Calculated properties

When the etch step (*O)3SiCl + H2O(g) → (*O)2SiCl(OH) + *OH (H2O breaking the Si-O back bond) on α-cristobalite SiO2(101) with 4.9 Cl per nm² (1.63 nm² cell) is calculated with r²SCAN+rVV10, the ZPE(TS) − ZPE(adsorbed reactant) is -0.05 eV, the zero-point energy correction to the TS energy with respect to the isolated reactants is 0.00 eV, the ZPE(adsorbed reactant state) − ZPE(separated reactants) is 0.05 eV and the ZPE correction to ΔE_rxn (product relative to separated reactants) is 0.09 eV.
When the reaction SH* → S* + H* (decomposition of an adsorbed fragment; the group's H moves to a surface As atom that is three or more bonds from its site, and its S atom bonds to a surface Ga atom that is two bonds from its site) at a threefold atom at the trench's edge and the dimer atom that it bears (Ga-SH and As-H) on β2 phase of the otherwise clean GaAs(001)-(2×4) surface (2.55 nm² cell) is calculated with r²SCAN+rVV10, the ZPE correction to the barrier is -0.07 eV and the zero-point vibrational energy (ZPVE) correction to the reaction energy is 0.01 eV.
When the reaction I* + H* → HI(g) (recombinative desorption) at the two atoms of one dimer (Ge-I and Sn-H) on clean Ge(001)-(2×1) apart from the reaction site (2.56 nm² cell) is calculated with r²SCAN+rVV10, the ZPE correction to the barrier is -0.04 eV and the zero-point energy correction to the reaction energy to the separated products is -0.05 eV.
When the etch step (*N)2Si(OH)2 + H2O(g) + H2O(g) → (*N)Si(OH)3 + *NH + H2O(g) (H2O breaking the Si-N back bond, with a second H2O as the proton's relay; once the site has reacted with 1 H2O; the site also has a dative bond to *NH2) on β-Si3N4(0001) with 6.0 OH and 6.0 NH per nm² (1.50 nm² cell) is calculated with r²SCAN+rVV10 (remark: the saddle covers only part of the step; the surface is metastable, as it has a lower form), the ZPE(TS) − ZPE(adsorbed reactant) is -0.14 eV and the zero-point energy correction to the TS energy with respect to the isolated reactants is 0.09 eV.
When the etch step (*Si)3SiH + Br(g) → (*Si)3Si• + HBr(g) (Br• taking H) on (111)-oriented silicon in which every top surface atom carries one H atom (1.15 nm² cell) is calculated with r²SCAN+rVV10 (remark: the saddle may be that of another motion), the zero-point correction to the activation barrier (from the start of the path) is 0.00 eV.
We ran r²SCAN+rVV10 on the reaction AsH2C(CH3)3(g) → AsHC(CH3)3* + H* (dissociative adsorption; AsHC(CH3)3 goes to the Ge rest atom and H to the Ge adatom) at an adatom and the nearest rest atom (bare Ge and bare Ge) on bare Ge(111)-(2×2) surface with adatoms (1.66 nm² cell) and found that its zero-point correction to Ea from the adsorbed state is -0.09 eV, its ZPE correction to the transition state energy, referenced to the separated reactants is -0.07 eV, its change in the pre-reaction adsorption energy on including ZPE is 0.02 eV and its ZPE(product) − ZPE(separated reactants) is -0.01 eV.
We ran r²SCAN+rVV10 on the reaction PH3(g) → PH2* + H* (dissociative adsorption) at two bonded surface atoms (bare C and bare C) on diamond (110) face with all other surface sites capped by H atoms (1.07 nm² cell) and found that its zero-point correction to Ea from the adsorbed state is -0.08 eV, its ZPE correction to the transition state energy, referenced to the separated reactants is -0.05 eV, its change in the pre-reaction adsorption energy on including ZPE is 0.02 eV and its ZPE(product) − ZPE(separated reactants) is 0.26 eV.
We ran r²SCAN+rVV10 on the reaction SiH3* → SiH2* + H* (further dissociation; following SiH4 → SiH3* + H*; the grafted Si is bonded to one Al of the surface) on Al(111) clean surface (1.10 nm² cell) and found that its ZPE correction to the barrier is -0.06 eV.
When the reaction W(CO)6 → W(CO)5* + CO (neutral ligand's displacement) on hydroxylated α-Al2O3(0001) surface (15.3 bridging OH nm⁻²) (1.37 nm² cell) is calculated with r²SCAN+rVV10, the zero-point correction to Ea from the adsorbed state is -0.05 eV, the ZPE correction to the transition state energy, referenced to the separated reactants is -0.03 eV, the change in the pre-reaction adsorption energy on including ZPE is 0.02 eV and the zero-point vibrational energy (ZPVE) correction to the reaction energy between separated reactants and separated products is -0.06 eV.
We ran r²SCAN+rVV10 on the ligand transfer F* + B(CH3)3 → CH3* + BF(CH3)2, which hands CH3 to a top Mg atom (originally bonded to 5 F) on MgF2 surface with (110) orientation (1.58 nm² cell) and found that its zero-point vibrational energy correction to the barrier from the adsorbed state is -0.09 eV, its ZPE correction to the transition-state energy (vs. separated reactants) is -0.07 eV and its ZPE contribution to the adsorption energy of the unreacted adsorbed state is 0.02 eV.
When the ligand transfer F* + SiHCl(CH3)2 → Cl* + SiHF(CH3)2, which hands Cl to a top Sc atom (originally bonded to 5 F) on ScF3(100) at its fivefold site (1.62 nm² cell) is calculated with r²SCAN+rVV10, the zero-point vibrational energy correction to the barrier from the adsorbed state is 0.00 eV, the ZPE correction to the transition-state energy (vs. separated reactants) is 0.04 eV, the ZPE contribution to the adsorption energy of the unreacted adsorbed state is 0.04 eV and the zero-point vibrational energy correction to the overall reaction energy, separated reactants to separated products is 0.01 eV.
We ran r²SCAN+rVV10 on the reaction O-H* + TiCp2Me2 → O-Ti(C5H5)2Me* + CH4 (first ligand exchange) on hydroxylated anatase TiO2(001) with 4.7 terminal OH/nm² (1.28 nm² cell) and found that its zero-point correction to Ea from the adsorbed state is -0.10 eV, its ZPE correction to the transition state energy, referenced to the separated reactants is -0.08 eV, its change in the pre-reaction adsorption energy on including ZPE is 0.02 eV and its zero-point vibrational energy (ZPVE) correction to the reaction energy between separated reactants and separated products is -0.02 eV.
We ran r²SCAN+rVV10 on the etch step (*Ge)(*Si)Ge(OH)2 + H2O(g) → (*Si)Ge(OH)3 + *GeH (H2O breaking the Ge-Ge back bond; once the site has reacted with 1 H2O) on Si0.5Ge0.5(100)-(2×1), with one H on each dimer atom (at the Ge that starts bonded to O at 1.79, O at 1.80, Si at 2.40 and Ge at 2.44 Å, whose 2.44 Å bond breaks, 1.22 nm² cell) (remark: one random arrangement of the alloy) and found that its ZPE(TS) − ZPE(adsorbed reactant) is -0.17 eV, its zero-point energy correction to the TS energy with respect to the isolated reactants is -0.06 eV, its ZPE(adsorbed reactant state) − ZPE(separated reactants) is 0.11 eV and its ZPE correction to ΔE_rxn (product relative to separated reactants) is 0.00 eV.
When the reaction H2 → H* + H* (dissociative adsorption) on bare Re(0001) (1.05 nm² cell) is calculated with r²SCAN+rVV10, the zero-point correction to Ea from the adsorbed state is -0.09 eV, the ZPE correction to the transition state energy, referenced to the separated reactants is -0.01 eV, the change in the pre-reaction adsorption energy on including ZPE is 0.09 eV and the ZPE(product) − ZPE(separated reactants) is 0.10 eV.
We ran r²SCAN+rVV10 on the reaction OH* + H* → H2O(g) (recombinative desorption) at two neighbouring top atoms (Al-OH and Al-H) on otherwise H-covered AlN(0001) (H on three top atoms in four, 1.00 nm² cell) and found that its ZPE correction to the barrier is -0.06 eV and its zero-point energy correction to the reaction energy to the separated products is -0.03 eV.
We ran r²SCAN+rVV10 on the etch step *RuCl2 + *Cl → RuCl3(g) (the Ru is an adatom, and takes Cl from the terrace) on RuAl(110) with 1.0 Cl per nm² on its terrace (1.00 nm² cell) (remark: its electronic state is in doubt; r2SCAN+rVV10's magnetism here may be an artefact) and found that its ΔZPE of the barrier is -0.02 eV.